Calculated properties

- the gas-phase dissociative ionization e⁻ + Si(vinyl)Cl → SiCl + C2H3⁺ + 2 e⁻: CCSD(T)//ωB97X-D3(BJ) (remark: not checked against measurements) thermochemical threshold energy at 0 K 12.21 eV
- gas-phase dissociative ionization e⁻ + PhCN → Ph⁺ + CN + 2 e⁻, parent molecule: benzonitrile: ωB97M-V//ωB97X-D3(BJ) thermochemical threshold energy at 0 K 14.10 eV
- the gas-phase ion-pair formation e⁻ + RuBr(CO)4 → RuBr(CO)3⁻ + CO⁺ + e⁻: r2SCAN-D4//ωB97X-D3(BJ) (remark: not checked against measurements) thermochemical threshold energy at 0 K 12.16 eV
- dissociative electron ionisation of an isolated SnF(OH) molecule into SnF⁺, neutral OH and 2 outgoing electrons: CCSD(T)//ωB97X-D3(BJ) (remark: not checked against measurements) thermochemical threshold energy at 0 K 11.40 eV
- gas-phase ion-pair formation e⁻ + SiF3(OEt) → SiF3⁻ + OEt⁺ (rearranged) + e⁻: PBE0-D3(BJ)//ωB97X-D3(BJ) (remark: not checked against measurements) thermochemical threshold energy at 0 K 9.20 eV
- gas-phase dissociative ionization e⁻ + Sc(OMe)3 → Sc(OMe)2 + OCH3⁺ (rearranged) + 2 e⁻: ωB97M-V//ωB97X-D3(BJ) (remark: not checked against measurements) thermochemical threshold energy at 0 K 12.01 eV
- the gas-phase dissociative ionization e⁻ + SnH3I → SnH3 + I⁺ + 2 e⁻: PBE0-D3(BJ)//ωB97X-D3(BJ) (remark: not checked against measurements) thermochemical threshold energy at 0 K 13.14 eV
- gas-phase dissociative ionization e⁻ + Ru(NMe2)3 → Ru(NMe2)2⁺ + NMe2 + 2 e⁻: PBE0-D3(BJ)//ωB97X-D3(BJ) (remark: not checked against measurements) thermochemical threshold energy at 0 K 9.27 eV
- gas-phase EI fragmentation pathway SiF(OSiH3) + e⁻ → Si(OSiH3) + F⁺ + 2e⁻: PBE0-D3(BJ)//ωB97X-D3(BJ) (remark: not checked against measurements) thermochemical threshold energy at 0 K 23.77 eV
- the gas-phase dissociative ionization e⁻ + In(NMe2) → In + NMe2⁺ + 2 e⁻: B2GP-PLYP-D3(BJ)//ωB97X-D3(BJ) (remark: not checked against measurements; a ground state's spin is unsure; the ion is taken intact, though it has a lower isomer) thermochemical threshold energy at 0 K 11.37 eV
- gas-phase EI fragmentation pathway SiFBrI2 + e⁻ → SiFBrI + I⁺ + 2e⁻: PBE0-D3(BJ)//ωB97X-D3(BJ) (remark: not checked against measurements) thermochemical threshold energy at 0 K 13.37 eV
- gas-phase dissociative ionization e⁻ + AlMe2(CH2tBu) → AlMe(CH2tBu)⁺ + CH3 + 2 e⁻: B2GP-PLYP-D3(BJ)//ωB97X-D3(BJ) (remark: not checked against measurements) thermochemical threshold energy at 0 K 9.17 eV